r2SCAN+rVV10 run on clean Ta(110) surface, surface Ta atom (bonded to H and 10 Ta; level with the adsorbate-free surface's top heavy atom; one of 4 alike) beside reacted SiH4 (split into SiH (on Ta) and 3 × H (on Ta)), adsorbate coverage of 0.81 per nm² (remark: other products may be lower) finished: bond length Ta-H = 1.99 Å, shortest bond length Ta-Ta = 2.78 Å, longest bond length Ta-Ta = 3.30 Å
r2SCAN on HSE06 geometries run on anatase (titanium dioxide), vanadium-for-Ti substitution, charge -1, spin 1, about C2v symmetry, nucleus: O with 3 Ti at 1.90 to 2.01 Å, 4.28 Å from the atom with the most spin, mean of 2 alike (remark: in a test radical the isotropic part was over 25% off the all-electron value) finished: isotropic ¹⁷O hyperfine coupling a = -0.73 MHz, axial ¹⁷O hyperfine coupling b (A∥ = a + 2b) = 0.10 MHz
binary-encounter-Bethe (BEB) theory on G0W0 levels//ωB97X-D3(BJ) run on gaseous C2F5COF, name: pentafluoropropionyl fluoride (remark: not checked against measurements) finished: electron-impact ionization rate coefficient (Maxwellian electrons, kT = 2 eV) = 2.5e-17 m³/s, electron-impact ionization rate coefficient (Maxwellian electrons, kT = 3 eV) = 4.3e-16 m³/s, electron-impact ionization rate coefficient (Maxwellian electrons, kT = 5 eV) = 5.2e-15 m³/s, electron-impact ionization rate coefficient (Maxwellian electrons, kT = 10 eV) = 4.6e-14 m³/s
harmonic transition-state theory on optB88-vdW//rev-vdW-DF2 run on reaction Hf(MeCp)N* → HfN* + (MeCp)* on Hf/N-terminated HfN(100) (remark: the same calculation in rev-vdW-DF2 missed its lab check on barriers; DFT didn't follow the whole path) finished: log10 of the forward rate constant in s⁻¹ (200 °C) = 2.4, log10 of the forward rate constant in s⁻¹ (300 °C) = 4.2, log10 of the forward rate constant in s⁻¹ (400 °C) = 5.5, log10 of the backward rate constant in s⁻¹ (300 °C, per site at unit coverages) = 8.3